Simulation summary

Formula & Space group & System & Functional & Result & expt. \\
\hline
orthorhombic Cs$_2$ZnSn$_3$Se$_8$ & P2$_1$2$_1$2$_1$ & after r2SCAN+rVV10 structural relaxation & r²SCAN+rVV10 with independent particles and HSE06's gap, where absorption reaches 1 per μm & calculated optical band gap 2.14 eV & band gap = 2.12 eV (orthorhombic) \\
vacancy-ordered double perovskite Rb2TeBr6 & Fm-3m & - & HSEsol & formation energy -1.12 eV per atom & - \\